DFT results

compound & symmetry & system & method & result \\
\hline
hexagonal VTa$_{4}$N$_{5}$ & P$\bar{6}$m2 & (0001) plane strained biaxially by -1.6% & SCAN & density of electronic states g(E) within roughly 0.2 eV on either side of the Fermi level 0.044 states/eV per atom; E$_{strained}$ − E$_{unstrained}$ 14.54 meV atom⁻¹; average in-plane normal stress (+ tensile, − compressive) -13.93 GPa \\
hexagonal HfB$_{2}$ & P6/mmm & using the AlB$_{2}$ cell parameters & LDA & density of electronic states g(E) within roughly 0.2 eV on either side of the Fermi level 0.083 states/eV per atom \\
Cr2S3 & R-3 & - & MACE-MPA-0 (machine-learned potential) & average volume per atom 18 Å³/atom \\
tetragonal ZnSnO$_{2}$ & P4mm & - & r2SCAN+rVV10 & E$_{form}$ -1.3 eV atom⁻¹ \\
ordered MoS$_{0.5}$Se$_{1.5}$ & - & two-dimensional (2D) nanosheet & GGA-PBE & calculated E$_{g}$ (direct) 1.474 eV \\
rhombohedral ordered Hf$_{0.2}$Zr$_{0.4}$Ti$_{0.4}$O$_{2}$ & R$\bar{3}$m & - & GGA-PBE & average volume per atom 10 Å³/atom \\
tetragonal Zn$_{3}$Ge$_{2}$ & P4/mbm & under an applied pressure of 8 GPa & LDA & density of electronic states g(E) within roughly 0.2 eV on either side of the Fermi level 0.344 states/eV per atom \\
Y2Se2HI & Pmm2 & -3% biaxial strain in the (010) plane & PET-MAD-S 1.6 (machine-learned potential) & average volume per atom 24 Å³/atom \\
monoclinic ordered Mg$_{0.375}$Cd$_{0.125}$Zn$_{0.5}$O & Pm & shear strain of +3% between the [001] and [010] directions & GGA-PBE & direction-averaged hole mass m$_{h}$ (harmonic mean) 0.724 m0; E$_{strained}$ − E$_{unstrained}$ 1.384 meV atom⁻¹; shearing stress (τ) 1.166 GPa \\
orthorhombic ordered Ge$_{0.5}$Si$_{0.5}$O$_{2}$ & Cmmm & (100) plane strained biaxially by +1% & GGA-PBE & frequency of the lowest Γ-point optical mode (negative values denote imaginary frequencies) 188.8 cm⁻¹; average ε$_{∞}$ 4.020 \\
Be3CdO4 & I-42m & on the lattice of Be3ZnO4 & r2SCAN+rVV10 & incompressibility 269 GPa \\
cubic Hg$_{3}$La & Pm$\bar{3}$m & - & r²SCAN & frequency of the lowest Γ-point optical mode (negative values denote imaginary frequencies) 41.31 cm⁻¹ \\
Li4Mg2SiSn & Cmm2 & -1% uniaxial strain along [001] & GGA-PBEsol & calculated E$_{g}$ 0.0 eV \\
rhombohedral GaS & R3m & - & PBE+D3(BJ) & frequency of the lowest Γ-point optical mode (negative values denote imaginary frequencies) 69.57 cm⁻¹ \\
SnSi3C2Ge2 & Pm & -0.8% biaxial strain in the (010) plane & GFN1-xTB (tight binding) & average volume per atom 17 Å³/atom \\
tetragonal ordered Ga$_{0.5}$Al$_{0.5}$Sb & P$\bar{4}$m2 & under an applied pressure of 2 GPa & GGA-PBE & lattice constant a 4.348 Å; cell parameter along the c axis 6.134 Å; density 4.872 g/cm3; mean nearest-neighbour distance 2.660 Å; shortest bond length from Ga to its first coordination sphere 2.659 Å; distance from Ga to its farthest first-shell neighbor 2.659 Å \\